Task: estimate the r2SCAN ΔSCF on r2SCAN+rVV10 geometries result for an N atom (bonded to H and 2 Si, and to Ta of the surface) of intact adsorbed SiMe3(NHSiMe3) on distorted form of the adsorbate-free c-TaN(100) surface (coverage = 0.65/nm2) (remark: not checked against measurements; the thin slab distorts; the surface is metastable, as it has a lower form; the slab is probably too thin, so it may be 0.4 eV off; at best metastable, as a reacted form is lower).
Answer: initial-state part of the N 1s shift (relative to N bonded to H and 2 Si in gaseous SiMe3(NHSiMe3), after adding the adsorbate-free surface's work function) 2.19 eV

Task: estimate the r2SCAN ΔSCF on r2SCAN+rVV10 geometries result for an N atom (in C6H18HfN3; bonded to 2 C and Hf, and to Ti of the surface; one of 2 alike) of the adsorbed product of the step Hf(NMe2)4 → Hf(NMe2)3* + NMe2* on clean (100)-oriented TiN surface (coverage = 0.86/nm2) (remark: its lab check passed, but had no case like this; the program warned about the relaxation's electronic state; the product may have lower forms).
Answer: initial-state term of ΔEB(N 1s) relative to the substrate line 0.94 eV

Q: What does r2SCAN ΔSCF on r2SCAN+rVV10 geometries give for an N atom (bonded to 2 C, and to Ga of the surface) of intact adsorbed pyridine on clean (110)-oriented GaAs surface (coverage = 0.74/nm2) (remark: not checked against measurements)?
A: The initial-state part of the N 1s shift (relative to N bonded to 2 C in gaseous pyridine) is 2.66 eV.

Task: estimate the r2SCAN ΔSCF on r2SCAN+rVV10 geometries result for an N atom (in C6H18HfN3; bonded to 2 C and Hf) of the adsorbed product of the step Hf(NMe2)4 → Hf(NMe2)3* + NMe2* on bare Ru(0001) slab (coverage = 0.99/nm2) (remark: not checked against measurements; the product may have lower forms).
Answer: N 1s XPS binding energy shift due to initial-state effects, relative to N attached to 2 C and Hf in TDMAH vapor, with the surface's pre-adsorption work function added 1.78 eV

Q: What does r2SCAN ΔSCF give for N on Si's site in β-Si3N4 [P63/m] (charge -1, atom: N with 2 N at 1.34 to 1.37 Å, part of the defect) (remark: such values missed their lab check)?
A: The initial-state N 1s binding-energy shift with respect to the N site average in the pristine crystal is 3.71 eV.

Task: estimate the r2SCAN ΔSCF on r2SCAN+rVV10 geometries result for an N atom (bonded to O and N, and to Si of the surface) of intact adsorbed N2O on Si(100)-p(2×2) (clean, buckled dimers) (coverage = 0.85/nm2) (remark: not checked against measurements; at best metastable, as a reacted form is lower).
Answer: initial-state part of the N 1s shift (relative to N bonded to N and O in gaseous N2O) -1.42 eV

Q: What does r2SCAN ΔSCF on r2SCAN+rVV10 geometries give for an N atom (bonded to 2 C, and to Al of the surface) of intact adsorbed pyridine on bare AlN(10-10) (coverage 1.08 per nm²) (remark: its lab check passed, but had no case like this)?
A: The initial-state term of ΔEB(N 1s) relative to the substrate line is 3.80 eV.

Task: estimate the r2SCAN ΔSCF on r2SCAN+rVV10 geometries result for an N atom (bonded to 2 C and Si, and to Ti of the surface) of intact adsorbed SiMe2(NMe2)2 on bare C54-phase TiSi2(001) (coverage = 0.64/nm2) (remark: not checked against measurements; the thin slab distorts; the surface is metastable, as it has a lower form).
Answer: initial-state part of the N 1s shift (relative to N bonded to 2 C and Si in gaseous SiMe2(NMe2)2, after adding the adsorbate-free surface's work function) 2.15 eV

Q: What does r2SCAN ΔSCF on r2SCAN+rVV10 geometries give for an N atom (bonded to 2 C and Ti; one of 2 alike) of intact adsorbed Ti(NMe2)4 on clean (110)-oriented NiAl surface (coverage = 1.08/nm2) (remark: not checked against measurements)?
A: The initial-state part of the N 1s shift (relative to N bonded to 2 C and Ti in gaseous Ti(NMe2)4, after adding the adsorbate-free surface's work function) is 2.09 eV.

Task: estimate the PBEsol ΔSCF on HSE06 geometries result for an N atom (bonded to 2 Al at 1.89 to 1.92 Å and 2 Ga at 1.94 to 1.96 Å; 1.9 Å from the defect's centre; 1.3 Å into the Al0.25Ga0.75N from the interface at the metal face (0001) of Al0.25Ga0.75N) at an Al dangling bond (backed by three N) (charge 0; spin moment 1 μB; 0.7 Å into the Al0.25Ga0.75N from the interface at the metal face (0001) of Al0.25Ga0.75N) in a stack of Si3N4 on the polar planes of Al0.25Ga0.75N (remark: atoms' shifts narrowly missed their lab check; one small model of the interface).
Answer: initial-state part of ΔEB(N 1s) w.r.t. the mean EB of interior sites in Al0.25Ga0.75N with the defect absent -0.19 eV and N 1s CLS, final-state term (zero at the mean line inside defect-free Al0.25Ga0.75N) 0.03 eV

Task: estimate the PBEsol ΔSCF on HSE06 geometries result for an N atom (bonded to 3 Si at 1.74 to 1.78 Å; 2.9 Å from the defect's centre; 4.2 Å into the amorphous Si3N4 from the interface at the Ga face (0001) of GaN) at an N vacancy (charge 0; spin moment 1 μB; 5.1 Å into the amorphous Si3N4 from the interface at the Ga face (0001) of GaN) in a stack of Si3N4 on the polar faces of GaN (remark: atoms' shifts narrowly missed their lab check; one small model of the interface; includes a wider rearrangement of the stack; atoms move off their sites; includes this model's interface dipole).
Answer: initial-state part of ΔEB(N 1s) w.r.t. the mean EB of interior sites in GaN with the defect absent -0.51 eV and N 1s CLS, final-state term (zero at the mean line inside defect-free GaN) 0.50 eV

Task: estimate the r2SCAN ΔSCF on r2SCAN+rVV10 geometries result for an N atom (in C6H17N3Sn; bonded to 2 C and Sn; accepting an H bond from O; one of 3 alike) of the adsorbed product of the step O-Sn(NMe2)3* + H → O-Sn(NMe2)2(NMeCH2)* + H2 (earlier: Sn(NMe2)4 binds at O-H and loses NMe2 as HNMe2) on silanol-terminated SiO2 (α-cristobalite, (101) face) with 4.9 single ≡Si–OH sites per nm² (coverage = 0.61/nm2) (remark: not checked against measurements; the product may have lower forms).
Answer: initial-state shift ΔE_init(N 1s) relative to N bonded to 2 C and Sn in a free Sn(NMe2)4 molecule 1.69 eV